First-principles data

r2SCAN predicts that NbRhP [P6̄2m] has a states at the Fermi level per eV per atom of its element (Nb 4d) of 0.91, a states at the Fermi level per eV per atom of its element (Rh 4d) of 0.30 and a states at the Fermi level per eV per atom of its element (P 3p) of 0.062.